Calculated properties

Compound & Symmetry & System & Functional & Remark & Result \\
\hline
Ir₂B & P2₁/m & - & DFT (r2SCAN) & - & density 17.68 g/cm³; energy above competing phases 0 meV/atom; cohesive energy 7.02 eV/atom; states at Fermi level 0.44 per eV per atom \\
CsHf3Bi4Sb & P6/mmm & spin-orbit: if heavy & the Boltzmann equation for a metal (on r2SCAN's electron-phonon coupling, with PBEsol's spin-orbit correction) & - & phonon-limited resistivity at 300 K in r2SCAN, with any correction for spin-orbit coupling 57.42 μΩ cm; phonon-limited resistivity at 300 K along the best direction 38.64 μΩ cm; ratio of the highest to the lowest resistivity by direction 52.87; mean free path of electrons at 300 K in r2SCAN, with any correction for spin-orbit coupling 4.4 nm; Drude lifetime of the electrons at 300 K in r2SCAN, with any correction for spin-orbit coupling 7.6 fs; resistivity at 300 K of a square wire 8 nm wide in r2SCAN, with any correction for spin-orbit coupling 49.2 μΩ cm \\
RuOCl₄ & I4 & - & HSE06+D3 & - & calculated band gap 2.22 eV \\
Li2TiOF4 & Pnma & - & r2SCAN+rVV10 & - & net magnetic moment 0.00 μB/atom \\
Ag4Ni3O8 & C2/m & - & r2SCAN+U+rVV10 & - & largest atomic moment 1.03 μB; magnetisation 0.00 T; size of the spin polarisation at Fermi level 73 % \\
K₂LaMoO₅ & Pnma & - & DFT (r2SCAN) & - & formation energy -2.41 eV/atom \\
Ta4Pt5Ga4 & P-43m & - & DFT (r2SCAN) & - & formation energy -0.54 eV/atom \\
Na₄Pd₂O (103) & I4/mmm & - & DFT (r2SCAN) & - & surface energy 0.50 J/m2 \\
Mg₂ZnSb₂ & P3m1 & - & DFT (r2SCAN) & - & shear modulus 21 GPa; Young's modulus 56 GPa \\
Rb₂Ni₃SbO₈ & P1̄ & temperature: 300 & r2SCAN+U & without scattering by spins & lattice thermal conductivity in its best direction at 300 K by the Boltzmann equation in r2SCAN+U 5.33 W/(m K); mean lattice thermal conductivity with one isotope of each element at 300 K by the Boltzmann equation in r2SCAN+U 4.26 W/(m K); lattice thermal conductivity along a at 300 K by the Boltzmann equation in r2SCAN+U 5.30 W/(m K); lattice thermal conductivity along b at 300 K by the Boltzmann equation in r2SCAN+U 4.93 W/(m K); lattice thermal conductivity along c at 300 K by the Boltzmann equation in r2SCAN+U 2.86 W/(m K) \\
HfZrO (201) & Cmmm & - & DFT (r2SCAN) & perhaps lowered by a distortion & surface energy 1.56 J/m2 \\
CsSiAsTe & P6₃mc & - & a learned potential, on a structure that the potential relaxed and DFT didn't & - & volume by a learned potential, on a structure that it relaxed and DFT didn't 31.81 Å³ per atom; formation energy by a learned potential, on a structure that it relaxed and DFT didn't -0.605 eV per atom; energy above rivals by a learned potential, on a structure that it relaxed and DFT didn't 15 meV per atom \\
Sc2W3O12 & Pbcn & - & DFT (r2SCAN) & - & calculated band gap 4.61 eV \\
Be₂(NH₃)B₂N₂F₄ & R3 & - & hybrid DFT (HSE06) & - & complexity factor of the holes in HSE06 4.4; hole mass in HSE06, in the lightest direction 0.64 mₑ; least vertical distance from the holes' band to the next, near its edge, in HSE06 2.59 eV; assured complexity factor of the holes in HSE06 4.4; assured density-of-states mass of the holes in HSE06 2.58 mₑ \\
RhBi₃ & Pnma & - & r2SCAN+D4 & - & formation energy -0.11 eV/atom \\
titanium trialuminide (TiAl₃) & I4/mmm & (114) slab & DFT (r2SCAN) & - & work function 4.27 eV \\